r2SCAN+rVV10//rev-vdW-DF2 predicts that the reaction Mo((CH3)3CN)2(N(CH3)2)(NH2)* + H* → Mo((CH3)3CN)2(NH2)* + HN(CH3)2* on Mo/N-terminated β-Mo2N(001) (remark: the same calculation in rev-vdW-DF2 missed its lab check; the program warned about an electronic state; the saddle is only one stage's, and another may be higher; DFT didn't follow the whole path) has an activation energy relative to the separately adsorbed reactants of 1.76 eV.